Calculations on a neutral C atom on Si's site in clean Si(001)-2×1, strained by +1.5% in its plane (2.44 nm² cell) with r2SCAN+rVV10 yield a mean length of the C atom's bonds to the host (in the sixth atomic layer) of 2.02 Å and a mean length of the C atom's bonds to the host (in the ninth atomic layer) of 2.03 Å.
Calculations on a neutral C atom on N's site in H-covered GaN(0001) surface (fractional H surface coverage 0.75, slab supercell with 1.05 nm² surface area per side) with r2SCAN+rVV10 (remark: the polar slab has an unscreened field) yield a mean length of the C atom's bonds to the host (in the second atomic layer) of 2.00 Å, a mean length of the C atom's bonds to the host (in the fourth atomic layer) of 1.99 Å and a mean length of the C atom's bonds to the host (in the sixth atomic layer) of 1.97 Å.